Relaxed structures from a DFT study of As on Ga's site at the As core of the Frank partial of vacancy type in GaAs (F-43m)

They can include metastable forms and reference structures, such as a clean host or a free molecule. Learned potentials proposed many of the starting structures, and made any amorphous part.

The defect in the dipole's cell (As309Ga307), relaxed in r2SCAN:
616
Lattice="21.3215 -21.2769 -1.8854 20.0624 21.2769 1.9412 0 0 16.0337" pbc="T T T"
Ga 26.357 -11.078 0.025
As 26.323 -8.608 0.033
Ga 28.552 -7.597 0.008
As 33.124 -7.267 0.037
Ga 7.86 -6.677 0.043
As 28.515 -5.189 0.023
Ga 24.017 -4.555 0.04
As 7.896 -4.214 0.034
Ga 30.554 -3.856 0.035
Ga 10.262 -3.687 -0.041
Ga 3.341 -3.003 0.022
As 24.094 -2.118 0.036
Ga 29.529 -1.684 0.033
Ga 26.354 -1.224 0.02
As 3.469 -0.53 0.025
As 37.718 -0.331 0.049
As 19.109 -18.338 0.093
Ga 21.499 -17.587 0.095
As 21.6 -15.124 0.074
Ga 23.966 -14.363 0.06
Ga 16.957 -14.103 0.078
As 24.018 -11.894 0.051
As 17.018 -11.637 0.071
Ga 19.369 -10.955 0.066
Ga 12.438 -10.42 0.077
As 19.393 -8.502 0.061
As 12.452 -7.966 0.088
Ga 21.72 -7.765 0.052
Ga 14.819 -7.399 0.06
Ga 35.333 -6.162 0.053
As 21.714 -5.316 0.051
As 14.844 -4.962 0.061
Ga 17.191 -4.335 0.063
As 35.303 -3.666 0.051
Ga 37.661 -2.818 0.055
As 17.236 -1.912 0.082
Ga 19.553 -1.174 0.063
Ga 12.62 -0.733 0.076
As 12.642 1.612 0.871
As 9.374 7.936 1.753
As 14.094 7.71 1.907
As 9.766 10.347 1.89
Ga 11.86 11.593 1.921
Ga 27.514 -14.426 1.956
As 27.57 -11.865 2.004
Ga 29.743 -10.573 1.999
As 29.779 -8.108 2.037
Ga 25.178 -7.786 2.037
As 25.16 -5.329 2.041
Ga 27.411 -4.378 2.028
As 31.885 -4.215 2.05
As 4.485 -3.874 2.035
Ga 6.871 -3.226 2.049
As 27.716 -1.946 2.031
Ga 22.987 -1.256 2.045
As 34.067 -0.284 2.042
Ga 4.74 0.215 2.026
Ga 31.868 1 2.029
As 22.972 1.172 2.04
Ga 25.281 1.95 2.03
Ga 18.499 2.105 2.048
As 4.88 2.679 2.009
Ga 7.247 3.431 2.033
As 32.154 3.48 2.021
Ga 34.541 4.034 2.024
As 25.285 4.356 2.019
As 18.49 4.533 2.024
Ga 27.634 4.919 2.018
Ga 20.791 5.301 2.015
As 7.429 5.874 1.958
As 34.659 6.518 2.013
As 27.722 7.35 2.003
As 20.833 7.738 1.99
Ga 30.103 7.851 2.007
Ga 23.151 8.467 1.994
Ga 16.339 8.608 1.971
As 30.131 10.306 1.999
As 23.187 10.908 1.981
As 16.329 11.052 1.95
Ga 25.527 11.58 1.988
Ga 18.63 11.871 1.965
As 25.558 14.023 1.978
As 18.645 14.326 1.955
Ga 20.98 15.091 1.966
As 21.036 17.547 1.957
As 22.669 -18.425 2.11
Ga 17.942 -17.487 2.096
As 25.135 -15.183 2.064
As 18.075 -15.009 2.082
Ga 20.441 -14.283 2.079
As 20.508 -11.818 2.068
As 13.559 -11.344 2.071
Ga 22.854 -11.062 2.053
Ga 15.913 -10.722 2.075
As 22.864 -8.6 2.052
As 15.932 -8.27 2.075
As 8.961 -7.591 2.056
Ga 18.281 -7.628 2.067
Ga 11.31 -6.99 2.064
Ga 31.903 -6.718 2.055
As 18.296 -5.188 2.069
As 11.318 -4.506 2.068
Ga 20.613 -4.461 2.058
Ga 13.721 -4.128 2.068
Ga 34.062 -2.899 2.053
As 20.678 -2.021 2.058
As 13.688 -1.719 2.079
Ga 16.07 -1.074 2.064
As 7.117 -0.736 2.053
Ga 38.954 0.463 2.055
As 16.221 1.324 2.073
Ga 13.889 5.313 2.1
As 11.445 4.8 2.353
As 12.666 1.581 3.368
As 10.75 7.016 3.561
Ga 12.866 8.359 3.855
As 12.942 10.792 3.93
As 15.17 14.287 3.945
As 17.509 17.61 3.949
As 19.965 20.869 3.95
Ga 26.351 -11.087 4.008
As 26.316 -8.613 4.038
As 12.456 -7.951 4.045
Ga 28.525 -7.564 4.034
As 33.086 -7.423 4.046
As 28.5 -5.167 4.043
Ga 24.021 -4.56 4.049
Ga 3.339 -3.001 4.04
Ga 29.522 -1.68 4.025
Ga 19.545 -1.166 4.048
Ga 26.354 -1.229 4.045
As 3.47 -0.528 4.026
Ga 1.149 0.38 4.003
As 30.527 0.509 4.038
Ga 35.36 0.528 4.039
As 26.383 1.151 4.044
Ga 21.838 2.015 4.042
Ga 15.007 2.157 3.994
As 8.512 2.558 4.044
As 35.62 3.055 4.033
Ga 3.737 3.615 3.993
As 28.727 4.116 4.042
As 21.886 4.448 4.027
As 15.109 4.548 4.047
Ga 31.118 4.476 4.038
Ga 24.199 5.185 4.037
Ga 17.389 5.362 4.03
As 31.214 6.931 4.017
Ga 33.581 7.474 4.021
As 24.264 7.613 3.999
As 17.435 7.792 3.987
Ga 26.607 8.261 3.987
Ga 19.733 8.585 4
As 26.645 10.692 3.986
As 19.755 11.031 3.977
Ga 29.02 11.229 4
Ga 15.178 11.811 3.963
Ga 22.08 11.782 3.984
As 22.118 14.235 3.974
Ga 24.469 14.938 3.985
Ga 17.484 15.143 3.959
Ga 19.875 18.394 3.959
As 19.107 -18.342 4.106
Ga 21.495 -17.588 4.112
As 21.598 -15.126 4.088
Ga 23.963 -14.362 4.07
Ga 16.957 -14.108 4.085
As 24.013 -11.894 4.054
As 17.021 -11.642 4.076
Ga 19.373 -10.957 4.074
Ga 12.446 -10.406 4.06
As 19.396 -8.504 4.07
Ga 21.724 -7.768 4.059
Ga 14.818 -7.375 4.083
Ga 7.862 -6.667 4.064
Ga 35.29 -6.236 4.058
As 21.717 -5.319 4.06
As 14.835 -4.932 4.093
Ga 17.186 -4.323 4.071
As 7.898 -4.2 4.072
Ga 30.548 -3.85 4.053
As 35.285 -3.713 4.051
Ga 37.643 -2.839 4.064
As 24.094 -2.122 4.052
As 17.227 -1.898 4.058
Ga 12.661 -0.751 4.108
As 37.709 -0.345 4.055
As 19.531 1.267 4.08
Ga 10.262 -3.667 4.173
Ga 8.227 0.071 4.155
Ga 10.937 3.26 4.194
As 10.333 -1.246 4.809
Ga 28.6 1.827 4.799
Ga 9.514 7.382 5.759
As 9.617 9.93 5.838
As 7.346 6.124 5.904
As 13.942 7.561 5.904
Ga 11.71 11.36 5.926
As 27.521 -11.821 6.041
Ga 29.732 -10.646 5.973
As 29.787 -8.166 6.01
Ga 25.179 -7.792 6.049
Ga 31.899 -6.752 6.043
As 31.889 -4.24 6.05
As 4.467 -3.879 6.048
As 34.124 -0.323 6.05
Ga 4.656 0.315 6.032
Ga 31.927 0.878 6.04
As 22.923 1.162 6.044
Ga 25.203 1.912 6.035
As 4.944 2.797 6.001
As 32.152 3.415 6.03
Ga 7.368 3.575 6.018
Ga 34.528 4.024 6.036
As 25.321 4.339 6.025
Ga 27.656 5.055 6.024
Ga 20.781 5.289 6.034
As 34.659 6.51 6.027
As 27.708 7.45 6.011
As 20.851 7.729 5.998
Ga 30.107 7.872 6.015
Ga 16.22 8.528 5.965
Ga 23.164 8.471 6.004
As 30.14 10.322 6.007
As 23.192 10.91 5.99
As 16.301 10.993 5.969
Ga 25.537 11.566 5.997
Ga 18.606 11.843 5.98
As 25.565 14.016 5.991
As 18.632 14.304 5.966
Ga 20.971 15.081 5.975
As 21.032 17.539 5.966
As 22.694 -18.414 6.118
Ga 17.941 -17.486 6.106
As 25.151 -15.164 6.083
As 18.076 -15.008 6.093
Ga 20.443 -14.281 6.092
Ga 27.51 -14.333 6.057
As 20.511 -11.817 6.078
As 13.551 -11.322 6.077
Ga 22.858 -11.061 6.065
Ga 15.913 -10.733 6.08
As 22.864 -8.599 6.064
As 15.934 -8.285 6.075
As 8.981 -7.596 6.063
Ga 18.28 -7.629 6.074
Ga 11.364 -7.108 6.076
As 25.161 -5.333 6.053
As 18.289 -5.19 6.073
As 11.408 -4.679 6.08
Ga 20.606 -4.465 6.063
Ga 27.409 -4.375 6.053
Ga 13.732 -3.994 6.09
Ga 6.829 -3.196 6.069
Ga 34.073 -2.931 6.056
As 20.644 -2.027 6.062
As 27.729 -1.944 6.051
As 13.828 -1.536 6.12
Ga 22.959 -1.267 6.052
Ga 16.18 -1.016 6.074
As 6.91 -0.67 6.092
Ga 38.956 0.455 6.063
As 16.01 1.389 6.11
Ga 18.354 2.12 6.066
As 18.472 4.544 6.054
Ga 13.86 5.109 6.054
As 12.069 3.456 6.331
As 10.369 -1.203 7.338
Ga 28.599 1.827 7.272
As 10.694 6.876 7.803
Ga 12.814 8.229 7.925
As 12.884 10.692 7.935
Ga 28.558 -7.614 8.039
As 33.077 -7.427 8.049
As 28.518 -5.203 8.044
As 7.915 -4.195 8.049
Ga 10.274 -3.635 7.98
Ga 3.352 -2.972 8.048
Ga 26.345 -1.222 8.038
Ga 8.322 0.191 7.962
Ga 1.158 0.391 8.037
As 30.525 0.506 8.037
As 26.38 1.157 8.03
As 19.538 1.264 8.041
Ga 21.841 2.014 8.048
As 8.58 2.798 8.043
As 35.62 3.051 8.04
Ga 3.773 3.637 8.009
As 28.726 4.12 8.01
As 21.891 4.448 8.038
Ga 31.118 4.477 8.017
Ga 24.201 5.185 8.014
As 31.214 6.933 8.017
Ga 33.577 7.489 8.024
As 24.264 7.613 8.012
As 17.422 7.788 7.969
Ga 26.607 8.259 8.033
Ga 19.724 8.58 7.985
As 26.645 10.69 8.012
As 19.757 11.027 7.983
Ga 29.018 11.227 8.011
Ga 15.121 11.775 7.957
Ga 22.08 11.78 7.992
As 22.115 14.233 7.982
As 15.149 14.26 7.952
Ga 24.464 14.933 7.991
Ga 17.469 15.132 7.965
As 17.504 17.603 7.957
Ga 19.875 18.396 7.968
As 19.984 20.872 7.963
As 19.114 -18.339 8.111
Ga 21.506 -17.582 8.117
As 21.609 -15.12 8.099
Ga 23.977 -14.354 8.097
Ga 16.959 -14.101 8.095
As 24.008 -11.889 8.078
As 17.024 -11.636 8.087
Ga 26.335 -11.067 8.067
Ga 19.377 -10.954 8.084
Ga 12.44 -10.416 8.093
As 26.319 -8.603 8.059
As 19.395 -8.501 8.078
As 12.455 -7.961 8.103
Ga 21.723 -7.767 8.071
Ga 14.819 -7.387 8.07
Ga 7.871 -6.664 8.06
Ga 35.28 -6.242 8.068
As 21.712 -5.318 8.067
As 14.841 -4.949 8.066
Ga 24.017 -4.562 8.058
Ga 17.186 -4.319 8.078
Ga 30.552 -3.862 8.053
As 35.282 -3.718 8.067
Ga 37.64 -2.843 8.073
As 24.089 -2.122 8.053
As 17.222 -1.895 8.097
Ga 29.527 -1.689 8.051
Ga 19.541 -1.168 8.078
Ga 12.677 -0.584 8.11
As 3.491 -0.488 8.063
As 37.707 -0.348 8.068
Ga 35.359 0.523 8.062
Ga 10.706 4.362 8.144
As 15.072 4.544 8.101
Ga 17.356 5.359 8.069
Ga 14.91 2.141 8.221
As 12.558 1.747 8.908
Ga 9.475 7.578 9.787
As 14.075 7.679 9.933
As 9.552 10.042 9.903
Ga 11.697 11.361 9.93
Ga 27.41 -4.381 10.043
As 4.504 -3.855 10.048
Ga 6.89 -3.193 10.048
As 27.712 -1.948 10.042
As 7.167 -0.683 10.035
Ga 4.81 0.3 10.039
Ga 31.868 0.999 10.045
Ga 25.277 1.951 10.045
As 4.973 2.799 10.031
As 32.154 3.479 10.036
Ga 7.38 3.585 10.037
Ga 34.541 4.034 10.039
As 25.283 4.357 10.036
Ga 27.633 4.919 10.034
Ga 20.789 5.302 10.043
As 7.38 6.162 9.966
As 34.661 6.518 10.029
As 27.723 7.35 10.02
As 20.831 7.739 10.003
Ga 30.104 7.851 10.024
Ga 23.149 8.47 10.01
Ga 16.324 8.597 9.972
As 30.134 10.306 10.015
As 23.195 10.911 9.997
As 16.314 11.039 9.965
Ga 25.535 11.586 10.005
Ga 18.62 11.868 9.979
As 25.569 14.031 9.996
As 18.643 14.324 9.971
Ga 20.983 15.097 9.983
As 21.045 17.556 9.976
As 22.696 -18.413 10.125
Ga 17.942 -17.485 10.11
As 25.168 -15.166 10.106
As 18.077 -15.008 10.099
Ga 20.445 -14.281 10.101
Ga 27.534 -14.329 10.105
As 20.511 -11.817 10.091
As 27.535 -11.818 10.082
As 13.561 -11.344 10.085
Ga 22.859 -11.06 10.09
Ga 15.914 -10.72 10.088
Ga 29.749 -10.637 10.083
As 22.864 -8.599 10.076
As 15.932 -8.267 10.085
As 29.79 -8.161 10.056
Ga 25.18 -7.792 10.07
As 8.966 -7.591 10.069
Ga 18.281 -7.624 10.082
Ga 11.313 -6.984 10.077
Ga 31.9 -6.753 10.055
As 25.16 -5.334 10.062
As 18.293 -5.183 10.081
As 11.324 -4.499 10.079
Ga 20.61 -4.459 10.073
As 31.89 -4.244 10.053
Ga 13.728 -4.117 10.078
Ga 34.058 -2.914 10.062
As 20.672 -2.019 10.072
As 13.688 -1.718 10.083
Ga 22.981 -1.256 10.06
Ga 16.062 -1.059 10.094
As 34.063 -0.292 10.057
Ga 38.952 0.46 10.068
As 22.968 1.173 10.054
As 16.225 1.338 10.095
Ga 18.498 2.105 10.069
As 18.489 4.535 10.065
Ga 13.952 5.286 10.129
As 11.542 4.763 10.542
As 12.732 1.498 11.442
As 10.845 6.92 11.682
Ga 12.901 8.319 11.927
As 12.903 10.754 11.942
Ga 28.534 -7.571 12.043
Ga 30.55 -3.852 12.049
Ga 3.353 -2.977 12.042
Ga 29.524 -1.681 12.025
As 3.494 -0.495 12.013
Ga 1.163 0.393 12.011
Ga 15.024 2.151 12.034
As 35.62 3.056 12.047
Ga 3.776 3.634 12.03
As 21.889 4.448 12.049
As 31.214 6.931 12.034
Ga 33.581 7.474 12.035
As 24.263 7.613 12.015
As 17.42 7.795 12.002
Ga 26.606 8.261 12.002
Ga 19.724 8.584 12.009
As 26.648 10.692 12.002
As 19.759 11.032 11.985
Ga 29.023 11.228 12.015
Ga 15.142 11.799 11.965
Ga 22.084 11.787 11.996
As 22.127 14.243 11.987
As 15.159 14.274 11.958
Ga 24.479 14.95 11.998
Ga 17.477 15.139 11.972
As 17.507 17.607 11.965
Ga 19.874 18.399 11.974
As 19.967 20.875 11.967
As 19.111 -18.337 12.116
Ga 21.5 -17.587 12.123
As 21.606 -15.124 12.107
Ga 23.976 -14.363 12.11
Ga 16.955 -14.106 12.1
As 24.018 -11.894 12.097
As 17.018 -11.64 12.092
Ga 26.358 -11.089 12.11
Ga 19.369 -10.955 12.092
Ga 12.446 -10.409 12.074
As 26.321 -8.613 12.077
As 19.394 -8.502 12.085
As 12.457 -7.956 12.056
Ga 21.721 -7.765 12.079
Ga 14.819 -7.381 12.097
As 33.089 -7.416 12.054
Ga 7.861 -6.672 12.071
Ga 35.291 -6.23 12.072
As 21.715 -5.317 12.075
As 28.504 -5.172 12.052
As 14.838 -4.942 12.102
Ga 24.019 -4.557 12.065
Ga 17.186 -4.325 12.088
As 7.897 -4.205 12.07
As 35.286 -3.709 12.064
Ga 37.645 -2.835 12.078
As 24.093 -2.12 12.066
As 17.227 -1.901 12.077
Ga 19.545 -1.167 12.068
Ga 26.354 -1.228 12.059
Ga 12.676 -0.806 12.143
As 37.709 -0.342 12.069
As 30.528 0.509 12.054
Ga 35.36 0.529 12.05
As 26.383 1.152 12.058
As 19.539 1.265 12.097
Ga 21.842 2.014 12.06
As 8.565 2.56 12.052
As 28.727 4.116 12.057
As 15.081 4.546 12.131
Ga 31.118 4.476 12.053
Ga 24.201 5.186 12.056
Ga 17.368 5.362 12.07
Ga 10.261 -3.682 12.184
Ga 8.231 0.073 12.161
Ga 11.03 3.08 12.278
As 10.331 -1.266 12.827
Ga 28.6 1.827 12.814
Ga 9.705 7.167 13.943
As 9.687 9.848 13.881
Ga 11.695 11.368 13.944
Ga 29.807 -10.632 13.978
As 29.796 -8.147 14.024
Ga 31.901 -6.722 14.043
Ga 4.65 0.303 14.048
As 4.978 2.778 14.032
As 32.152 3.416 14.045
Ga 7.428 3.528 14.047
As 25.325 4.338 14.042
Ga 27.659 5.055 14.039
As 7.426 6.07 13.977
As 34.657 6.51 14.043
As 27.707 7.45 14.027
As 13.987 7.631 13.987
As 20.845 7.731 14.011
Ga 30.106 7.871 14.031
Ga 23.16 8.47 14.017
Ga 16.249 8.565 13.996
As 30.14 10.321 14.023
As 23.19 10.909 14.004
As 16.315 11.022 13.968
Ga 25.535 11.562 14.011
Ga 18.618 11.859 13.983
As 25.564 14.012 14.003
As 18.643 14.319 13.977
Ga 20.981 15.093 13.986
As 21.046 17.554 13.977
As 22.686 -18.424 14.128
Ga 17.941 -17.486 14.119
As 25.172 -15.187 14.105
As 18.072 -15.007 14.107
Ga 20.438 -14.282 14.105
As 27.601 -11.88 14.093
As 20.505 -11.817 14.096
As 13.548 -11.323 14.094
Ga 22.85 -11.059 14.091
Ga 15.91 -10.734 14.096
As 22.862 -8.596 14.083
As 15.932 -8.288 14.093
Ga 25.177 -7.781 14.072
As 8.975 -7.601 14.077
Ga 18.278 -7.633 14.09
Ga 11.361 -7.126 14.088
As 25.161 -5.324 14.07
As 18.29 -5.195 14.089
As 11.408 -4.702 14.09
Ga 20.606 -4.466 14.08
Ga 27.411 -4.372 14.06
As 31.886 -4.214 14.057
Ga 13.739 -4.038 14.109
As 4.455 -3.895 14.052
Ga 6.818 -3.233 14.068
Ga 34.077 -2.917 14.067
As 20.65 -2.029 14.079
As 27.735 -1.942 14.058
As 13.839 -1.588 14.142
Ga 22.964 -1.266 14.069
Ga 16.187 -1.038 14.103
As 6.886 -0.722 14.067
As 34.127 -0.315 14.064
Ga 38.963 0.463 14.072
Ga 31.928 0.88 14.055
As 22.927 1.162 14.062
As 16.038 1.37 14.127
Ga 25.207 1.911 14.053
Ga 18.377 2.117 14.088
Ga 34.527 4.025 14.05
As 18.471 4.542 14.079
Ga 13.794 5.19 14.109
Ga 20.781 5.291 14.054
Ga 27.575 -14.445 14.16
As 11.438 4.469 14.225
Ga 28.601 1.829 15.287
As 10.318 -1.266 15.351
As 12.954 10.833 15.949
Ga 8.223 0.059 15.987
Ga 1.151 0.383 16.05
As 26.384 1.156 16.048
Ga 3.765 3.611 16.024
As 28.727 4.122 16.027
Ga 31.119 4.478 16.034
Ga 24.207 5.184 16.029
As 31.213 6.933 16.034
Ga 33.576 7.489 16.041
As 24.261 7.612 16.027
As 17.43 7.794 15.996
Ga 26.604 8.257 16.048
Ga 12.831 8.41 15.977
Ga 19.731 8.579 16.006
As 26.64 10.688 16.028
As 19.752 11.026 15.994
Ga 29.013 11.224 16.026
Ga 15.184 11.837 15.965
Ga 22.075 11.776 16.005
As 22.109 14.228 15.995
As 15.177 14.309 15.968
Ga 24.457 14.921 16
Ga 17.492 15.157 15.977
As 17.517 17.622 15.971
Ga 19.886 18.405 15.979
As 19.991 20.879 15.969
As 30.527 0.509 16.053
Ga 35.363 0.527 16.078
As 19.547 1.258 16.063
Ga 21.849 2.012 16.068
As 8.511 2.55 16.099
As 35.62 3.054 16.055
As 21.898 4.446 16.051
As 15.021 4.561 16.113
Ga 17.33 5.364 16.075
As 10.862 6.968 16.093
Ga 14.982 2.17 16.212
Ga 10.904 3.351 16.3
